Computed values

| crystal | case | method | remark | result |
|---|---|---|---|---|
| the aqueous cleavage of the Si-O bond of Si(OH)3-OSiH3 (a cluster model of SiO2) by HF2⁻ | 1 further explicit water, etchant at 1 mol/L, associative path | ωB97M-V/SMD//B3LYP-D4 | this method missed its lab check; with so few waters the separated reactants lie too high, so the etchant seems too reactive | ΔG_RC relative to isolated reactants (T = 25 °C) 6.3 kJ/mol; relative Gibbs energy of TS1 (Si-F formation, 25 °C, separated reactants taken as zero) 35.3 kJ/mol; ΔG(INT) vs. separated reactants (adduct, 25 °C) 22.0 kJ/mol; relative Gibbs energy of TS2 (Si-O cleavage and H transfer, 25 °C, separated reactants = 0) 38.4 kJ/mol; Gibbs free energy change from the separated reactants to the product complex at 25 °C 9.1 kJ/mol |
| pristine p(2×2)-reconstructed Si(100) with buckled dimers | Al atom (bonded to 3 N, and to Si of the surface) of intact adsorbed Al(NMe2)3, 0.85 nm⁻² coverage | r2SCAN ΔSCF on r2SCAN+rVV10 geometries | not checked against measurements | core-level Al 2p3/2 binding-energy shift (relative to Al bonded to 3 N in gaseous Al(NMe2)3) 0.40 eV; initial-state part of the Al 2p3/2 shift (relative to Al bonded to 3 N in gaseous Al(NMe2)3) 2.58 eV; final-state (screening) part of the Al 2p3/2 shift (relative to Al bonded to 3 N in gaseous Al(NMe2)3) -2.18 eV |
| monoclinic gallium oxide | lanthanum substitutional on gallium, uncharged, at the octahedral gallium position | HSE06 | - | distance between La and its 6th closest O neighbour 2.43 Å; bond-stretching force constant k between La and its 6th closest O atom 3.9 eV/Å² |
| initially bare rutile TiO2(110), after adsorbing 1.7 HF per nm² | 1.15 nm² cell | r2SCAN+rVV10 | a rebuilt layer, which a real surface needn't reach; from a provisional projection; sensitive to the slab's thickness | baseline mean ICOHP per surviving Ti–O back bond, prior to modification, surface Ti that goes on to bond 1 added F -4.09 eV; avg. ICOHP (Ti–O back bonds, intact), after modification, surface Ti bound to 1 added F -4.21 eV |
| baddeleyite-type hafnium oxide | - | HSE06 (partly with r2SCAN force constants) | - | phonon cutoff frequency 24.6 THz; slow S-wave velocity V_S2 averaged over propagation directions 2.99 km/s; angle-averaged fast transverse acoustic (FTA) wave speed 3.53 km/s; compressional wave speed averaged over propagation directions 6.15 km/s |
| clean Rh(111) | surface Rh atom (bonded to 9 Rh, and to Si of the adsorbate; 0.1 Å above the adsorbate-free surface's top heavy atom; one of 2 alike) beside intact adsorbed SiCl2, 1.01 nm⁻² coverage | r2SCAN ΔSCF on r2SCAN+rVV10 geometries | its lab check passed, but had no case like this; at best metastable, as a reacted form is lower | Rh 3d5/2 core-electron binding energy (CEBE) from E_F on a scale anchored to one measured line 307.01 eV; Rh 3d5/2 core-level shift with respect to the substrate line -0.21 eV; initial-state contribution to the substrate-referenced rhodium 3d5/2 binding-energy shift -0.45 eV; final-state term of ΔE_B(Rh 3d5/2) relative to the substrate peak 0.24 eV |
| the gas-phase reaction [FeBr2]2 → 2 FeBr2 | - | a collision-limit estimate on r2SCAN-D4//PBE0-D3(BJ) | not checked against measurements; a ground state's spin is unsure | log10 of an upper bound on the high-pressure rate constant in s⁻¹ at 200 °C 0.6; log10 of an upper bound on the high-pressure rate constant in s⁻¹ at 300 °C 3.7; log10 of an upper bound on the high-pressure rate constant in s⁻¹ at 400 °C 5.9 |
| the reaction SiCl2I2* → SiClI2* + Cl* on Ni-terminated δ-Ni2Si(100) (axes b < a < c) | - | rev-vdW-DF2 | the saddle is mainly another motion than the bond's breaking | transition-state Si–Cl bond length for the bond being broken 2.13 Å; imaginary frequency of the transition state (magnitude, rigid slab) 72 1/cm; net charge on the adsorbate at the saddle point (Bader partitioning) -0.10 e; ZPE difference between transition state and initial state -0.02 eV |
| the 180° domain wall on (10-10) in wurtzite CdSe | the zigzag inversion boundary IDB*, at +3% biaxial strain across the polar axis | PBEsol | not checked against measurements | E_DW 69.7 mJ/m²; domain-wall motion barrier per unit wall area 138.0 mJ/m²; difference in polarization between the domains on either side of the wall 90.6 μC/cm2 |
| pristine p(2×2)-reconstructed Ge(100) with buckled dimers | surface Ge atom (bonded to 3 Ge, and to O of the adsorbate; 0.5 Å below the adsorbate-free surface's top heavy atom) beside intact adsorbed MoO2Cl2, 0.78 nm⁻² coverage | PBEsol ΔSCF on r2SCAN+rVV10 geometries | its lab check passed, but had no case like this; a 3p hole stands in for the 3d one | Ge 3d5/2 BE (vs. E_vac of the adsorbate-free surface, one-point calibration to experiment) 34.17 eV; Ge 3d5/2 core-level shift with respect to the substrate line 0.35 eV |
| amorphous InGaZnO_x (In/Ga/Zn molar ratio 5/1/3) | nearest metal to an H on metal at interstitial H (charge -1) | HSE06 ΔSCF on r2SCAN geometries | not checked against measurements; a learned potential made the glass; without the cell's charged background, about 0.2 eV higher per unit of positive charge; some sites include a lasting rearrangement of the glass; most sites probably have a lower form | Zn 2p XPS binding energy shift from the zinc average of the defect-free film, mean of the 3 sites coordinated to 3 O and 1 H -0.11 eV; Zn 2p XPS binding energy shift from the zinc average of the defect-free film, mean of the 4 sites coordinated to 4 O and 1 H -0.19 eV |
| SiMe3(NMe2) adsorbed on bare bixbyite Y2O3(111) | undissociated, 0.52 molecules/nm² | r2SCAN+rVV10 | - | net Bader charge of the adsorbate -0.04 e; E_vac(after adsorption) − E_vac(before adsorption) -0.50 eV |